Calculated properties

formula & system & theory & result \\
\hline
antipolar orthorhombic Hf$_{0.5}$Zr$_{0.5}$O$_2$ (Pbca) with 6.25% of the cations replaced by Sc and 3.12% of the anions by Cl & stress-free, Hf$_{15}$Zr$_{15}$Sc$_2$O$_{62}$Cl$_2$ SQS supercell, one configuration & r2SCAN+rVV10 & ECN(Sc) 6.0; average bond length of Sc 2.134 Å; ECN(Hf) 6.8; average bond length of Hf 2.141 Å; ECN(Zr) 6.7; average bond length of Zr 2.149 Å \\
antipolar orthorhombic (Pbca) HfO2 with Sc on 6.25% of the cation sites and compensating vacancies on 1.56% of the O sites & clamped to the polar phase's (111) plane at +2% biaxial strain, in its own lowest orientation, one quasi-random Hf30Sc2O63 cell & r2SCAN+rVV10 & ECN(Sc) 6.3; average bond length of Sc 2.158 Å; ECN(Hf) 6.7; average bond length of Hf 2.145 Å; ECN(O) 3.4; average bond length of O 2.145 Å \\